When gaseous Mo(Me-amd)2⁻ (doublet, rearranged, anion of: bis(N,N'-dimethylacetamidinato)molybdenum) is calculated with ωB97X-D3(BJ) (remark: the ion is at best metastable), the shortest molybdenum–nitrogen distance is 2.051 angstrom. When gaseous Mo(NtBu)(NH2) (name: amido(tert-butylimido)molybdenum) is calculated with ωB97X-D3(BJ), the shortest distance from the central molybdenum atom to a ligand nitrogen atom is 1.726 angstrom, the maximum centre-to-ligand Mo–N distance is 1.992 angstrom and the ∠N–Mo–N is 142 degrees.